Simulation summary

r2SCAN+rVV10 predicts that the reaction O-SiH(NMe2)2* + NH2 → O-SiH(NMe2)(NMeCH2)* + NH3 (hydrogen abstraction by a radical; following O-H* + SiH(NMe2)3 → O-SiH(NMe2)2* + HNMe2; the grafted Si is bonded to one O of the surface) on α-cristobalite SiO2(101) with 4.9 single silanols per nm² (1.63 nm² cell) (remark: no other adsorption site was searched) has a zero-point energy correction to the adsorption energy before reaction of 0.08 eV.
r2SCAN+rVV10 gives the reaction N-SiH2(NEt2)* + H → N-SiH2* + HNEt2 (ligand's removal by a hydrogen atom; following N-H* + SiH2(NEt2)2 → N-SiH2(NEt2)* + HNEt2; the grafted Si is bonded to one NH of the surface) on β-Si₃N₄(0001) terminated with 6.0 NH₂ and 6.0 NH groups per nm² (periodic surface cell, 1.50 nm²) a zero-point energy correction to the adsorption energy before reaction of 0.02 eV and a ΔZPE of reaction (separated reactants → separated products) of 0.22 eV.
r2SCAN+rVV10 predicts that the etch step SF6(g) → F (on 1 Zr) + F (on 2 Zr) + SF4 (on 1 Zr), where the SF4 is held only through its F, with no bond from its S to the surface (SF6 breaking its S-F bond) on m-ZrO₂(-111), clean surface (1.33 nm^2 surface supercell) has a zero-point correction to the adsorption energy before reaction of 0.01 eV.
r2SCAN+rVV10 gives the etch step CH3Cl(g) → CH3 (on 2 Cu) + Cl (on 2 Cu) (CH3Cl breaking its C-Cl bond) on bare Cu(110) (1.08 nm² cell) a zero-point correction to the adsorption energy before reaction of 0.02 eV and a zero-point contribution to the reaction energy, referenced to the separated reactants and taken to the product of -0.07 eV.
r2SCAN+rVV10 gives the etch step F2(g) → F (on a further Si) + F (on a further Si and a further Si), with the surface's Si-Si parted (the first reaction of F2 near the Si-Si dimer bond of (*Ge)2(*SiF)SiF; Ge in place of two of the site's Si neighbours) on (2×1)-reconstructed Si(100) carrying one F on every dimer atom (1.18 nm^2 surface supercell) a zero-point correction to the adsorption energy before reaction of 0.01 eV and a zero-point contribution to the reaction energy, referenced to the separated reactants and taken to the product of 0.05 eV.
r2SCAN+rVV10 predicts that the etch step HBr(g) → Br (on 1 Ga) + H (on 1 As) (HBr splitting its H-Br bond, starting over Ga and As) on In₀.₅Ga₀.₅As(110) at zero adsorbate coverage (1.46 nm^2 surface supercell) (remark: the alloy is an ordered stand-in) has a zero-point correction to the adsorption energy before reaction of 0.04 eV and a zero-point contribution to the reaction energy, referenced to the separated reactants and taken to the product of 0.06 eV.
r2SCAN+rVV10 predicts that the reaction OH* + EtSH → SEt* + H2O (surface group's replacement) on hydroxylated wurtzite ZnO(0001), OH_br density = 5.6 nm⁻² (br = bridging) (periodic surface cell, 1.08 nm²) (remark: the polar slab has an unscreened field) has a zero-point energy correction to the adsorption energy before reaction of 0.04 eV.
r2SCAN+rVV10 gives the etch step NF3(g) → F (on 1 Ti) + NF2 (on 1 Ti) (NF3 breaking its N-F bond) on TiC(100) at zero adsorbate coverage (1.21 nm^2 surface supercell) a zero-point correction to the adsorption energy before reaction of 0.03 eV.